Simulation summary

We ran ωB97M-V//r²SCAN+rVV10 on tricarbonyl(trimethylenemethane)ruthenium adsorbed on a full inhibitor layer of ethanol (bound by EtOH + OH* → C2H5O* + H2O; 4.7 per nm²) on a-Ta2O5 with a surface OH coverage of 4.7 per nm² (1.27 nm² cell) (remark: not checked against measurements; one patch of a glass that a learned potential made; the slab has a lower form) and found that its non-dissociative adsorption energy (negative if bound) is -0.58 eV. We ran optB88-vdW//r²SCAN+rVV10 on the reaction Ru(dmbd)(CO)3 → Ru(dmbd)(CO)2* + CO* (Ru(dmbd)(CO)3 = tricarbonyl(2,3-dimethylbutadiene)ruthenium) on Mo(110), with half a layer of O in threefold hollows (2×1) (1.12 nm² cell) (remark: not checked against measurements; the product is barely a minimum) and found that its ΔE, separated reactants → adsorbed products is -1.72 eV. We ran PBEsol on rescaled r²SCAN geometries on C trapped at a vacancy of Ni in trinickel aluminide (Ni3Al) (#221) (C next to 5 Ni, including the vacancy's formation, C taken from diamond, removed Ni referred to the pure element) (remark: not checked against measurements; run without spin, though r2SCAN would give the crystal moments) and found that its energy of solution ΔE_sol (ZPE not included) is 1.07 eV. When the gas-phase ion-pair formation e⁻ + SiH3(OEt) → SiH2(OEt)⁺ + H⁻ + e⁻ is calculated with CCSD(T)//ωB97X-D3(BJ) (remark: not checked against measurements), the reaction threshold energy from thermochemistry at 0 K is 10.09 eV. We ran HSE on oxygen vacancy near the SiO2/Si(110) interface (3.5 Å into the amorphous SiO2 from interface 1, at a site bonded to 2 Si, Fermi level at the VBM of Si, against O2 molecules) (remark: one site in one model; not checked against measurements) and found that its E^f (q = +1) is 7.42 eV and its E^f (q = 0) is 5.65 eV. We ran scalar-relativistic r²SCAN on an isolated pair of neutral Si and Tc atoms (lowest electronic state found, spin-unrestricted) and found that its ⟨S²⟩(R = 1.8 Å) is 3.83 and its ⟨S²⟩(R = 2 Å) is 3.97. When the surface reaction CH2OH_ads → CH2_ads + OH_ads over Ir(111) is calculated with harmonic transition-state theory on r²SCAN+rVV10//rev-vdW-DF2 (remark: the same calculation in rev-vdW-DF2 missed its lab check on barriers; further bonds break past the saddle), the log10 of the forward rate constant in s⁻¹ at 200 °C is 7.1, the log10 of the forward rate constant in s⁻¹ at 300 °C is 8.4, the log10 of the forward rate constant in s⁻¹ at 400 °C is 9.4 and the log10 of the reverse rate coefficient in s⁻¹ per surface site at 300 °C, for unit coverages of the reacting species is 8.0. We ran r²SCAN+rVV10 on a Ti interstitial in gallium(III) antimonide (GaSb) (remark: the spin is unsure; a lower state may be missing) and found that its number of unpaired electrons (q = +2) is 2, its number of unpaired electrons (q = +1) is 3, its local magnetic moment on the Ti atom in charge state +2, within its PAW sphere is 1.46 μB and its local magnetic moment on the Ti atom in charge state +1, within its PAW sphere is 1.76 μB. We ran r²SCAN+rVV10 on a gain peak (mostly the Si-H stretch of SiH bonded to three Si; the lower in wavenumber of 2 such) in the infrared difference spectrum (after less before, reacting groups only, field normal to the surface, 20 cm-1 line width) of the step Si-H* + SiMe3(NMe2) → Si-SiMe3* + HNMe2 on Si(110), with one H on each top Si atom (1.3 nm² cell) (remark: the product may have lower forms) and found that its harmonic frequency is 2173 cm^-1. When a C interstitial in ordered Sc0.125Al0.875N (#8) (an ordered alloy) is calculated with r²SCAN, the QTAIM charge of the C atom with the defect in the -2 charge state is -1.88 e. When an In atom (neighbours O at 2.15, 2.17, 2.18, 2.21, 2.23 and 2.24 Å; nearest metal Zn at 3.07 Å; 6.02 Å from the defect) at an O vacancy holding one H (charge 0; as H on metal; the missing O was bonded to 2 In, 1 Ga and 1 Zn; nearest metals Ga at 2.1 Å, In at 2.2 Å, Zn at 2.3 Å, In at 2.3 Å and Zn at 3.3 Å) in amorphous InGaZnO4 is calculated with LAK on r²SCAN geometries (remark: a learned potential made the glass; the structure isn't a minimum in HSE06; it may ionize in a larger cell; this form is never the stable one in HSE06), the N_s↑ − N_s↓ in the atom's PAW sphere is 0.003 electrons, the p-projected spin density integrated over the atomic PAW sphere is 0.001 electrons and the spin-up minus spin-down d occupation in the atom's PAW sphere is 0.000 electrons. When a Ti atom (bonded to 4 F, and to 3 O of the surface) of intact adsorbed TiF4 on amorphous Al2O3 with 7.2 OH per nm² (coverage 0.90 per nm²) is calculated with HSE06 ΔSCF on r²SCAN+rVV10 geometries (remark: its lab check passed, but had no case like this; one small patch, and a learned potential made the glass; the surface is metastable, as it has a lower form; partly dissociated, with a bond stretched by over 18%; its calibration, in a metal, may not carry over; a bond of the surface opens; less sure, as electrons probably drifted into a level that the hole pulls down; less sure for a transition metal in a compound), the E_B(Ti 2p3/2) (adsorbate-free surface E_vac = 0, calibrated to one experimental line) is 464.44 eV. We ran r²SCAN-D4//ωB97X-D3(BJ) on the gas-phase dissociative electron attachment e⁻ + Si(CH2tBu)(OMe)3 → Si(CH2tBu)(OMe)2⁻ + OCH3 (remark: not checked against measurements) and found that its reaction threshold energy from thermochemistry at 0 K is 3.82 eV. We ran PBEsol on r²SCAN geometries on an added Au atom in a-Ru50Ta50 (relaxed from the largest voids, mean over sites) (remark: not checked against measurements; a learned potential made the glass) and found that its solution energy with respect to elemental bulk Au is 0.44 eV and its solution energy at the easiest hop's saddle against bulk Au is 1.92 eV. When Al substituting for Hf in a W(110)/monoclinic HfO2(010)/W(110) stack (10.5 Å from the electrode's outer plane at interface 1, in the monoclinic HfO2, at a site bonded to 7 O, 9.4×10¹³ per cm²) is calculated with LAK (remark: one site in one model; not checked against measurements), the E_f at the electrode Fermi level, relative to fcc Al and hcp Hf is 2.19 eV. We ran HSE on a Si substitutional on O in YAG (yttrium aluminium garnet) (#230) (remark: a further charge may be stable) and found that its max. stable charge state q is 6 e and its minimum stable charge q_min is -2 e. When a polar o-phase (Pca21) Hf0.5Zr0.5O2 (100) film with 6 layers of metal ions and vacuum on both sides (polar axis c, Hf and Zr in alternate planes, 1×2 cell, bare, doped with 2 Gd for Hf and 1 O vacancy per 51 Å² cell, dopants in the middle layers) is calculated with r²SCAN+rVV10 (remark: not checked against measurements; the doped film is only metastable), the E_sol (from bixbyite Gd2O3, releasing m-HfO2) is 0.640 eV per Gd. When the gas-phase dissociative electron attachment e⁻ + Ni(CO)2(SMe2) → Ni(CO)2⁻ + Me2S is calculated with ωB97M-V//ωB97X-D3(BJ) (remark: not checked against measurements; the double hybrid and the other functionals disagree), the reaction threshold energy from thermochemistry at 0 K is 0.60 eV. We ran DLPNO-CCSD(T)/CBS//B3LYP-D4 plus ωB97M-V/SMD solvation with no outer waters on the aqueous equilibrium [WO2(OH)2(H2O)2] + C6H6O3 ⇌ [WO2(C6H5O3)(OH)(H2O)] + 2 H2O (ligand, in any protonation state: maltolate) (remark: not checked against measurements, and ωB97M-V/SMD's mean absolute error on binding constants is 8.1 log units) and found that its base-10 logarithm of the equilibrium constant at 25 °C is 7.9. We ran ωB97M-V/SMD//B3LYP-D4 on OH⁻-mediated Si–O bond scission in aqueous Si(OH)3-OGa(OH)2(H2O) (a molecular model of gallium silicate) (3 further explicit waters, etchant at 1 mol/L, associative path) (remark: this method missed its lab check; the change with temperature is unreliable; the metal has fewer neighbors than in many solids, so may react far more easily than its film; the metal may hold too few waters; forms with a further bridge, which can be much lower, were left out) and found that its ΔG‡(80 °C, largest rise from reactants or any earlier minimum) is 105.6 kJ mol⁻¹ and its log10 of the pseudo-first-order Eyring rate constant per bond in s⁻¹ at 80 °C and 1 mol/L etchant is -2.7. When CH3CC(ads) → CH2CC(ads) + H(ads) on hexagonal MoSi2(10-11) (Si termination) is calculated with optB88-vdW//rev-vdW-DF2 (remark: not checked against measurements), the energy of reaction with all species adsorbed separately is 0.64 eV. When the reaction O-Hf(C5H5)(NMe2)2* + H → O-Hf(C5H5)(NMe2)(NMeCH2)* + H2 (hydrogen abstraction by a radical; following O-H* + HfCp(NMe2)3 → O-Hf(C5H5)(NMe2)2* + HNMe2; the grafted Hf is bonded to one O of the surface) on α-cristobalite SiO2(101) with single silanols (one OH per surface Si) at 4.9 per nm² (1.63 nm² cell) is calculated with RPBE//r²SCAN+rVV10 (remark: not checked against measurements), the surface reaction barrier from the adsorbed reactant, E_act is -0.03 eV, the E_TS relative to separated reactants is 0.02 eV, the E_a,rev (from adsorbed products) is 0.74 eV and the overall activation energy, largest rise from any state to a later one, with desorption included is 0.05 eV. When a N interstitial in ordered Hf0.5Zr0.5O2 (#7) (polar orthorhombic phase, Hf and Zr in alternate (001) planes, charge 0, spin 1/2, about C1 symmetry, nucleus: Zr with 7 O at 2.02 to 2.25 Å and 1 N at 2.89 Å, 2.89 Å from the atom with the most spin) is calculated with DD-PBE0 on HSE06 geometries (remark: the isotropic part lacks core polarization), the anisotropic component (A∥ − A_iso)/2 of the ⁹¹Zr hyperfine tensor is -1.74 MHz. When N_i migration in rhodium monosilicide (RhSi) (#62) is calculated with RPBE on rescaled r²SCAN geometries (remark: not checked against measurements), the classical migration barrier in the [010] direction (no zero-point correction) is 0.82 eV and the activation energy for migration parallel to [010] including r2SCAN zero-point energy is 0.79 eV.